Computed values

Compound & Case & Method & 2nd shortest H–N distance, counting neighbors of H and of its unrelaxed position [Å] & Spring constant for stretching between hydrogen and the 2nd closest nitrogen atom adjacent to it or to its initial position [eV/Å²] & 3rd shortest H–N distance, counting neighbors of H and of its unrelaxed position [Å] & Stretching constant k(H–N) for the 3rd nearest N among atoms neighboring H or its starting site [eV/Å²] & 3rd shortest H–Si distance, counting neighbors of H and of its unrelaxed position [Å] & Stretching constant k(H–Si) for the 3rd nearest Si among atoms neighboring H or its starting site [eV/Å²] \\
\hline
beta-silicon nitride & H$_\text{N}$ defect, 2c (on the threefold axis) N site, charge -2, H relaxed off the site, like an interstitial beside a vacancy & r²SCAN & 2.18 & 3.3 & 2.39 & 1.5 & 2.46 & 1.8 \\